Li6ZnO4 (P42/nmc) by r2SCAN → m_e* 0.62 m_0
thallium oxyfluoride (Pnma) by r2SCAN → m_e* 0.32 m_0
CrGa2Cl8 (C2/m) by r2SCAN+U+rVV10 → m_e* 36.00 m_0
Fe2CoRbBr8 (P1) by r2SCAN+U+rVV10 → m_e* 6.90 m_0
C12H4N2S2 (P-1) by r2SCAN+rVV10 → m_e* 2.00 m_0
MoSc3O6 (R-3) by r2SCAN+U → m_e* 2.50 m_0
MgLi4N3H3 (Imm2) by r2SCAN → m_e* 0.46 m_0
BiCu2Cs4As (Amm2) by r2SCAN+rVV10 → m_e* 0.48 m_0
double perovskite NbTmBa2O6 by r2SCAN → m_e* 0.78 m_0
Ba2TeSe5 (Cm) by r2SCAN+rVV10 → m_e* 0.29 m_0
Fr2Mn3Cl8 (C2/m) by r2SCAN+U+rVV10 → m_e* 0.46 m_0
Mo3SrBa4O12 (Immm) by r2SCAN+U → m_e* 1.10 m_0
ScCl5 (P2/m) by r2SCAN+rVV10 → m_e* 1.30 m_0
PdKRbS2 (Imm2) by r2SCAN+rVV10 → m_e* 0.86 m_0
sodium lutetium sulfide (R-3m) by r2SCAN → m_e* 0.53 m_0
LaTiO3Br (C2/m) by r2SCAN → m_e* 9.70 m_0
Nb2LaFrO7 (P4/mmm) by r2SCAN → m_e* 0.57 m_0
ZrSc3Ag3S8 (R-3m) by r2SCAN → m_e* 1.20 m_0
RhCuLa2O6 (R-3) by r2SCAN → m_e* 4.40 m_0
LiSbS2 (C2/c) by r2SCAN → m_e* 0.28 m_0
PtBa2O4 (I4_1/acd) by r2SCAN → m_e* 2.20 m_0
C16H13FN2O2 (P-1) by r2SCAN+rVV10 → m_e* 11.00 m_0
C20H13ClS (P-1) by r2SCAN+rVV10 → m_e* 2.90 m_0
RbBa2OsO5 (Immm) by r2SCAN → m_e* 2.50 m_0